Calculations on Ti₇Bi (#139) (+3% (110) biaxial strain, out-of-plane dimension fixed) with LDA (remark: doubtful: the average over energy may be far from the value at the Fermi level itself, and can even change the other way) yield a density of states within about 0.2 eV of the Fermi level of 1.420 states/eV per atom.

Calculations on Au₂BiScSe₄ (#38) with PET-OMAD-S (machine-learned potential) (remark: without LO-TO splitting) yield a highest zone-center phonon of 269 cm-1.

Calculations on Al3B5N5P3 (P3m1) with rev-vdW-DF2 yield a volume of 11 Å³/atom.

Calculations on HfTaNb₄B₈ (#12) (under biaxial strain of +2.25% in the (001) plane) with PBEsol yield a density of states within about 0.4 eV of the Fermi level of 0.261 states/eV per atom, an energy relative to the unstrained cell of 21.08 meV/atom and a mean in-plane stress, positive in tension of 13.94 GPa.

With HSE06, we obtain for Cs₂LiCrBr₆ (#164) (uud state) a largest spin moment on one atom of 3.023 μB and an energy relative to the parallel start of -0.294 meV per Cr atom.

Calculations on TiPt₅P (#123) (under biaxial strain of +2% in the (001) plane) with r2SCAN yield a density of states within about 0.2 eV of the Fermi level of 0.623 states/eV per atom and a mean in-plane stress, positive in tension of 5.840 GPa.

Calculations on Na₂HgSnSe₄ (#121) with r2SCAN yield an electron effective mass of 0.22 m_e.

Calculations on Nb₂MnRu₃ (#123) with mBEEF (remark: not the ground state) yield a density of states within about 0.2 eV of the Fermi level of 0.470 states/eV per atom, a spin polarisation near the Fermi level of 3.75 % and a largest spin moment on one atom of 3.914 μB.

Calculations on Cd₆S₅Te (#146) with r2SCAN yield a theoretical band gap of 1.4 eV.

With r2SCAN, we obtain for CoPtO₃ (#65) a reflectance at 589 nm of 38.08 %, a refractive index at 589 nm of 3.484, an extinction coefficient at 589 nm of 1.549, a refractive index at 193 nm of 1.825 and an extinction coefficient at 193 nm of 1.548.

Calculations on K₂UO₄ (#139) (under biaxial strain of +3% in the (100) plane) with r2SCAN yield a theoretical band gap of 2.2 eV.

Calculations on Ti₂Pd₂AlSb (#40) (external pressure of 2.5 GPa) with r2SCAN0 yield a theoretical smallest direct gap of 1.722 eV.